First-principles data

According to DFT-r2SCAN, trigonal SrMg2P2 in P-3m1, #164 (remark: without LO-TO splitting) has a highest Γ-point phonon frequency of 312 1/cm.